DFT results

Within r²SCAN, magnesium cobalt hydride (I4/mmm) is found to have a formation enthalpy of -0.26 eV atom⁻¹. In the lab, Mg2CoH5 (P4/nmm) shows a formation enthalpy of -215 kJ/mol, or -0.279 eV/atom.